Calculated properties

interface of In0.0625Al0.75Ga0.1875N with AlN, pseudomorphic on Al0.25Ga0.75N(0001) by HSE06 + SOC => ΔE_c (AlN relative to In0.0625Al0.75Ga0.1875N) 0.709 eV, theoretical bandgap of In0.0625Al0.75Ga0.1875N 4.399 eV, theoretical bandgap of AlN 5.217 eV
Zr impurity at the Ni site of the NiSi2(110)/Si(110) heterointerface, 1.59×10¹⁴ per cm² by DFT (r2SCAN) (remark: another sort of site lies lower; an idealized interface; this method failed its lab check) => E_seg (relative to bulk NiSi2) -1.45 eV, Δφ_Bn, doped minus clean interface -0.17 eV
BiI3 (01-12) on a BaSrTi2O6 (110) [perovskite (100)] substrate by r2SCAN+rVV10 => ideal work of separation 0.62 J m-2, minimum atom–atom distance between film and substrate 2.37 Å, interface dipole 1.06 eV
crystalline Ta3ZrN4 on top of ZrO2, with 2 interfacial O atoms per nm² by DFT (r2SCAN) (remark: a learned potential made the glass; this method failed its lab check) => eWF 4.814 eV